DFT results

formula, space group, system, theory, remark, result
RbLi2BiCl6, R-3, -, DFT (r2SCAN), -, conduction-band effective mass 1.12 m0
SiGe3, R3m, -1.5% biaxial strain in the (0001) plane, r2SCAN+rVV10, -, volume 21.3 Å^3/atom
ZrMoS4, Cm, -, HSE06+D3(BJ), -, volume 18.4 Å^3/atom
Hf5AlC2, P-6m2, -, DFT-PBEsol, without LO-TO splitting, highest Γ-point phonon frequency 593 cm^-1
LaNi4Ge, Cmmm, -, DFT (LDA), -, volume 13.8 Å^3/atom
In2AlN3, P-3m1, "under biaxial strain of +2.4% in the (0001) plane, other dimensions fixed", HSEsol, -, computed band-gap energy 1.72 eV
double perovskite Sr2AlTaO6, Fm-3m, -1.2% uniaxial strain along [001], DFT (LDA), -, computed band-gap energy 3.59 eV
In2Ga2STe3, Pm, -, HSE06+D3(BJ), -, hole conductivity effective mass (directional harmonic mean) 0.280 m0; arithmetic mean of the Voigt and Reuss shear moduli 18.79 GPa; Young's modulus (Voigt–Reuss–Hill average) 46.42 GPa; highest Γ-point phonon frequency of the simulation cell 286.7 cm^-1; ν_H 0.235
AlP, P42/mnm, +1.5% biaxial strain in the (100) plane, PET-OMat-S+D3(BJ) (machine-learned potential), -, strain energy 0.679 meV atom⁻¹; half-trace of the in-plane stress tensor (compression negative) 1.489 GPa
Rb2AuBr, Fm-3m, -, vdW-DF-cx, without LO-TO splitting, highest Γ-point phonon frequency 90 cm^-1
SnHf2SiO8, Cmmm, -, DFT (r2SCAN), without LO-TO splitting, highest Γ-point phonon frequency 832 cm^-1
CuTlO2, R-3m, -, DFT (LDA), without LO-TO splitting, highest Γ-point phonon frequency 634 cm^-1
CsRbO2, C2221, -, DFT-PBEsol, -, hole conductivity effective mass (directional harmonic mean) 4.189 m0; arithmetic mean of the Voigt and Reuss shear moduli 9.24 GPa; Young's modulus (Voigt–Reuss–Hill average) 25.13 GPa; highest Γ-point phonon frequency of the simulation cell 836.2 cm^-1; mixing enthalpy with respect to Cmce CsO and Cmce RbO 4.511 meV atom⁻¹; ν_H 0.359
TiTaGaC, P-3m1, -, MACE-MPA-0 (machine-learned potential), -, softest optical mode frequency at q = 0 (negative if unstable) 73.55 cm^-1
Ta5Mo3, Pmm2, -, hybrid DFT (HSE06), -, E_f -0.13 eV atom⁻¹
AgYSn2, P4/mmm, -, hybrid DFT (HSE06), -, computed band-gap energy 0.00 eV